First-principles data

According to HSE06 on r2SCAN geometries, an O atom (bonded to 2 In and 1 Zn at 1.91 to 2.10 Å) in low-density amorphous structure of InGaZnO4 at 4.75 grams per cubic centimetre (melt-quench model no. 7, without defects) (remark: such values missed their lab check; a learned potential made the glass) has a ¹⁷O quadrupole coupling constant (C_Q) of 4.90 MHz.